{"compound": "InSbSe4", "space_group": "#10", "system": "300 K", "method": "r²SCAN+rVV10", "lattice thermal conductivity along the a axis within a single 100 nm grain [W/mK]": 0.56, "b-axis κph within one 100 nm crystallite [W/mK]": 4.7, "intragrain lattice thermal conductivity along c for a grain size of 100 nm [W/mK]": 3.9}
{"compound": "Zn2SnGeP4", "space_group": "#82", "system": "300 K", "method": "r²SCAN", "frequency at 50% cumulative lattice thermal conductivity for 100 nm grains [cm⁻¹]": 73, "frequency at 90% cumulative lattice thermal conductivity for 100 nm grains [cm⁻¹]": 144}